Computed values

formula; space group; case; theory; remark; result
gas-phase dissociation Ni(CO)2(CNMe) → Ni(CO)2 + CNMe; -; CNMe: methyl isocyanide; B2GP-PLYP-D3(BJ)//ωB97X-D3(BJ); not checked against measurements; ΔE_diss(0 K) 1.94 eV
the reaction CH3O* → HCHO* + H* on Al/Rh-terminated RhAl(110); -; -; rev-vdW-DF2; this method missed its lab check; barrier height from the adsorbed reactant to the transition state 0.99 eV
Σ99 (557)[1-10] symmetric tilt grain boundary in rock-salt MgO; -; -; HSE; not checked against measurements; GBE (grain boundary energy) 2.334 J/m2
Ti_Mo with adjacent adsorbed H in monolayer 2H-MoTe2 without substrate; -; -; HSE; "the same atoms are lower as another defect; not checked against measurements"; formation energy when neutral (from hcp Ti, H2 gas and bcc Mo) -0.03 eV
decomposition of surface-bound Mo(CH3)Cl to surface-bound Mo(CH3) and chlorine adatom on Mo(110); -; -; optB88-vdW//rev-vdW-DF2; "the same calculation in rev-vdW-DF2 missed its lab check; an earlier saddle may be higher"; barrier height from the adsorbed reactant to the transition state 0.38 eV
zinc-blende GeSi; F-43m; V on Si's site, ordered model, charge -1, 2 unpaired electrons; r²SCAN; -; "nearest-neighbor V–Ge distance (4 Ge atoms) 2.46 angstrom; k_stretch(V–Ge) for the 4 nearest Ge atoms 8.0 eV/Å²"
the gas-phase dissociation GeH3(OMe) → GeH3 + OCH3; -; -; r²SCAN-D4//ωB97X-D3(BJ); not checked against measurements; ΔE_diss(0 K) 3.43 eV
aqueous-phase scission of the silicon–oxygen bond in SiF3-OSi(OH)3 (a molecular model for SiO2) by the H2F3⁻ ion; -; 3 additional explicit H₂O, etchant at 1 mol L⁻¹, associative reaction path; ωB97M-V/SMD//B3LYP-D4; this method missed its lab check; "electronic energy of INT3 (adduct) relative to the separated reactants -129.1 kJ/mol; electronic energy of the fourth transition state relative to the separated reactants (Si-O breaks and H transfer) -114.0 kJ/mol; electronic energy of the product complex relative to the isolated reactants -155.1 kJ/mol"
HF-induced Ge-H cleavage in GeH(GeH3)2-H (Ge cluster model, aqueous); -; direct reaction in 1 M etchant without forming an adduct, 4 extra explicit solvent waters; PBE0-D3(BJ)/SMD//B3LYP-D4; "this method missed its lab check; ωB97M-V's barriers for Ge and SiGe are far above those from measured etch rates"; "Gibbs free energy barrier at 25 °C (largest rise from the reactants or any preceding minimum) 138.7 kJ/mol; lg(k/s⁻¹) per bond from Eyring theory at 25 °C and c(etchant) = 1 mol/L -11.5"
bare Ru(0001); -; "(cyclopentadienyl)tris(dimethylamido)hafnium adsorbed on a full inhibitor layer of benzotriazole (bound by benzotriazole → C6H5N3*; 1.9 per nm²), less one molecule per cell,, 1.57 nm² cell"; r²SCAN+rVV10; -; "minimum interatomic distance between N of the adsorbed molecule and Ru of the substrate surface 2.20 angstrom; minimum interatomic distance between Hf of the adsorbed molecule and Ru of the substrate surface 2.97 angstrom; vertical position of the precursor's Hf atom relative to the topmost non-hydrogen atom of the unperturbed layer, positive above 0.4 angstrom; net Bader charge of the adsorbed molecule 0.03 e"
hydrolysis of the In–N bond in the InN cluster model In(OH)F(H2O)-NHIn(OH)2(H2O) by H2O in aqueous solution; -; hydrolysis pathway, in pure water, 3 extra water molecules treated explicitly; ωB97M-V/SMD//B3LYP-D4; "this method missed its lab check; the change with temperature is unreliable; the metal has fewer neighbors than in many solids, so may react far more easily than its film; the metal may hold too few waters; ωB97M-V's barriers on metals are below measured ones; forms with a further bridge, which can be much lower, were left out"; "Gibbs free energy barrier at 80 °C (largest rise from the reactants or any preceding minimum) 68.0 kJ/mol; log₁₀(k_TST/s⁻¹) per bond (pure H₂O, 80 °C) 2.8; Gibbs free energy barrier at 160 °C (largest rise from the reactants or any preceding minimum) 69.0 kJ/mol; log₁₀(k_TST/s⁻¹) per bond (pure H₂O, 160 °C) 4.6"
a 4-atom In cluster on monolayer WSe2; -; lowest form found, unreacted with the surface; GGA-PBEsol; the same calculation in r2SCAN+rVV10 missed its lab check; "energy gain per atom on clustering of isolated adatoms (positive if clustering is favorable) 0.77 eV; energy required to detach a single atom from the cluster onto the bare surface as an isolated adatom 1.59 eV; energy released per atom on forming the adsorbed cluster from free gas-phase atoms (positive if exothermic) 1.74 eV; E_frag (2 + 2 atoms, fragments adsorbed) 1.95 eV"
gaseous IrH2F2⁻; -; singlet, anion of: difluorodihydridoiridium; ωB97X-D3(BJ); -; "Ir–H distance (center to ligand) 1.535 angstrom; Ir–F distance (center to ligand) 2.026 angstrom; F–Ir–F angle 165 degrees; θ_min(F–Ir–H) 94 degrees; widest F–Ir–H angle 96 degrees; H–Ir–H angle 88 degrees"
gas-phase reaction CoCp(CO) + SiF(OH)(OSiH3)2 → CoH(OSiF(OSiH3)2)Cp(CO); -; "second reactant: a molecular model of a silanol beside a fluoride; surface modeled: silica"; transition-state theory with Eckart tunneling on r²SCAN-D4//ωB97X-D3(BJ); "not checked against measurements; needs a change of spin, so may be far slower"; "singlet-channel log₁₀[k∞(100 °C)/(cm³ molecule⁻¹ s⁻¹)] -22.2; singlet-channel log₁₀[k∞(200 °C)/(cm³ molecule⁻¹ s⁻¹)] -21.4; singlet-channel log₁₀[k∞(300 °C)/(cm³ molecule⁻¹ s⁻¹)] -20.8; singlet-channel log₁₀[k∞(400 °C)/(cm³ molecule⁻¹ s⁻¹)] -20.3"
AlEt3 adsorbed on 4H-SiC(0001), with one H on each top Si atom; -; adsorbed as the whole molecule, 1.02 per square nanometre; HSE06-D3//r²SCAN+rVV10; "not checked against measurements; counts from the monomer, though the vapour can be largely dimers"; binding energy to the surface (negative if bound) -0.77 eV
polar Pca2₁ orthorhombic Hf0.75Zr0.25O2; -; zero stress, single Hf24Zr8O64 SQS, single domain, axis 1 ∥ long axis, axis 3 ∥ P (fluorite reference); HSE; not checked against measurements; "elastic tensor component C11 378 GPa; elastic tensor component C22 420 GPa; elastic tensor component C33 411 GPa; elastic tensor component C23 133 GPa; elastic tensor component C13 107 GPa; elastic tensor component C12 144 GPa"